Formula; Space group; System; Functional; Remark; Result
inverse spinel zinc orthostannate; P4_122, #91; Pd substitutional on Sn (Pd_Sn); DFT-HSE06; -; "closest palladium–oxygen distance, charge state -1 2.01 angstrom; displacement of Pd from the lattice site in charge state -1 0.03 angstrom"
ferroelectric lithium niobate; R3c, #161; Pd substitutional on Li (Pd_Li); DFT-r2SCAN; this charge state isn't settled; "closest palladium–oxygen distance, charge state +5 1.94 angstrom; displacement of Pd from the lattice site in charge state +5 0.20 angstrom; closest palladium–oxygen distance, charge state +4 1.98 angstrom; displacement of Pd from the lattice site in charge state +4 0.19 angstrom"
rhombohedral barium titanate; R3m, #160; Pd interstitial (Pd_i); DFT-HSE06; -; "closest palladium–oxygen distance, charge state +4 1.91 angstrom; closest palladium–oxygen distance, charge state +3 1.90 angstrom; closest palladium–oxygen distance, charge state +2 2.00 angstrom; closest palladium–oxygen distance, charge state 0 1.98 angstrom"